DFT results

crystal & space group & method & result \\
\hline
Ga4 Ge2 Sc3 & P-62m & DFT (r2SCAN) & 3d orbital population per Sc atom (occupied states) 2.0; scandium 3d band centre (filled states only, Fermi level at zero) -2.09 eV; 4s orbital population per Ga atom (occupied states) 1.1; gallium 4s band centre (filled states only, Fermi level at zero) -7.08 eV; 4p orbital population per Ga atom (occupied states) 2.2; gallium 4p band centre (filled states only, Fermi level at zero) -4.25 eV \\
EuYRh2B2N2 & P4mm & DFT (r2SCAN) & 5d orbital population per Eu atom (occupied states) 1.4; europium 5d band centre (filled states only, Fermi level at zero) -3.73 eV; 4f orbital population per Eu atom (occupied states) 6.6; europium 4f band centre (filled states only, Fermi level at zero) -0.41 eV; 4d orbital population per Y atom (occupied states) 1.5; yttrium 4d band centre (filled states only, Fermi level at zero) -3.53 eV \\
S9 Sc4 Y2 & P-3c1 & DFT (r2SCAN) & 4d orbital population per Y atom (occupied states) 1.7; 3d orbital population per Sc atom (occupied states) 1.5; 3p orbital population per S atom (occupied states) 4.8; DOS-weighted average of E − E_VBM over occupied S 3p states -1.93 eV \\
C6H16Cl2N2O3 & P21 & r2SCAN+rVV10 & 2p orbital population per N atom (occupied states) 3.9; DOS-weighted average of E − E_VBM over occupied N 2p states -6.91 eV; 3p orbital population per Cl atom (occupied states) 5.7; DOS-weighted average of E − E_VBM over occupied Cl 3p states -0.68 eV \\
O12 Ru2 Sr6 Zn1 & C2/m & DFT (r2SCAN) & 3d orbital population per Zn atom (occupied states) 9.9; DOS-weighted average of E − E_VBM over occupied Zn 3d states -4.50 eV; 4d orbital population per Ru atom (occupied states) 5.6; DOS-weighted average of E − E_VBM over occupied Ru 4d states -4.22 eV; 2p orbital population per O atom (occupied states) 5.1; DOS-weighted average of E − E_VBM over occupied O 2p states -2.37 eV \\
Ir5Sn6Bi & I4mm & DFT (r2SCAN) & 5d orbital population per Ir atom (occupied states) 8.2; iridium 5d band centre (filled states only, Fermi level at zero) -3.13 eV; 5s orbital population per Sn atom (occupied states) 1.4; tin 5s band centre (filled states only, Fermi level at zero) -8.17 eV; 5p orbital population per Sn atom (occupied states) 2.5; tin 5p band centre (filled states only, Fermi level at zero) -4.28 eV \\
Cl1 Gd1 O4 Se1 & C2/m & DFT (r2SCAN) & 3p orbital population per Cl atom (occupied states) 5.5; DOS-weighted average of E − E_VBM over occupied Cl 3p states -1.11 eV; 2p orbital population per O atom (occupied states) 4.8; DOS-weighted average of E − E_VBM over occupied O 2p states -3.36 eV \\
Ba2PuTaO6 & C2/m & r2SCAN+U & 5p orbital population per Ba atom (occupied states) 5.9; DOS-weighted average of E − E_VBM over occupied Ba 5p states -13.14 eV; 6d orbital population per Pu atom (occupied states) 1.2; DOS-weighted average of E − E_VBM over occupied Pu 6d states -4.61 eV; 5f orbital population per Pu atom (occupied states) 5.3; DOS-weighted average of E − E_VBM over occupied Pu 5f states -0.50 eV \\
Ga3 Nb1 V2 & Cmmm & DFT (r2SCAN) & 4d orbital population per Nb atom (occupied states) 4.5; niobium 4d band centre (filled states only, Fermi level at zero) -2.74 eV; 3d orbital population per V atom (occupied states) 3.9; vanadium 3d band centre (filled states only, Fermi level at zero) -2.00 eV; 4s orbital population per Ga atom (occupied states) 1.0; gallium 4s band centre (filled states only, Fermi level at zero) -7.65 eV \\
TaPd14Cu & P4/mmm & DFT (r2SCAN) & 5d orbital population per Ta atom (occupied states) 3.5; tantalum 5d band centre (filled states only, Fermi level at zero) -3.58 eV; 4d orbital population per Pd atom (occupied states) 9.3; palladium 4d band centre (filled states only, Fermi level at zero) -2.67 eV; 3d orbital population per Cu atom (occupied states) 9.8; copper 3d band centre (filled states only, Fermi level at zero) -2.05 eV \\
Al2 Ca1 F4 H2 Mn1 Na2 O10 P2 & P-1 & r2SCAN+U & 3p orbital population per P atom (occupied states) 1.1; DOS-weighted average of E − E_VBM over occupied P 3p states -5.98 eV; 2p orbital population per O atom (occupied states) 5.1; DOS-weighted average of E − E_VBM over occupied O 2p states -3.74 eV; 2p orbital population per F atom (occupied states) 5.7; DOS-weighted average of E − E_VBM over occupied F 2p states -4.73 eV \\
Cl12 Cs4 In1 Mn3 & Im-3m & r2SCAN+U+rVV10 & 5p orbital population per In atom (occupied states) 1.2; 3p orbital population per Cl atom (occupied states) 5.7; DOS-weighted average of E − E_VBM over occupied Cl 3p states -3.97 eV \\
Ti3NbPt12 & P4/mmm & DFT (r2SCAN) & 3d orbital population per Ti atom (occupied states) 2.7; titanium 3d band centre (filled states only, Fermi level at zero) -3.59 eV; 4d orbital population per Nb atom (occupied states) 4.1; niobium 4d band centre (filled states only, Fermi level at zero) -4.30 eV; 5d orbital population per Pt atom (occupied states) 8.9; platinum 5d band centre (filled states only, Fermi level at zero) -4.35 eV \\
Cu2ZnGeTe4 & I-42m & r2SCAN+rVV10 & 4p orbital population per Ge atom (occupied states) 2.4; 5s orbital population per Te atom (occupied states) 1.8; tellurium 5s band centre (filled states only, Fermi level at zero) -11.92 eV; 5p orbital population per Te atom (occupied states) 4.6; tellurium 5p band centre (filled states only, Fermi level at zero) -3.45 eV \\
K3Cu2O4 & Cmcm & DFT (r2SCAN) & 3p orbital population per K atom (occupied states) 5.9; DOS-weighted average of E − E_VBM over occupied K 3p states -13.72 eV; 3d orbital population per Cu atom (occupied states) 9.1; DOS-weighted average of E − E_VBM over occupied Cu 3d states -3.42 eV; 2p orbital population per O atom (occupied states) 5.1; DOS-weighted average of E − E_VBM over occupied O 2p states -3.10 eV \\
Sc5Ga5Al2 & C2/m & DFT (r2SCAN) & 3p orbital population per Al atom (occupied states) 2.2; aluminum 3p band centre (filled states only, Fermi level at zero) -3.53 eV \\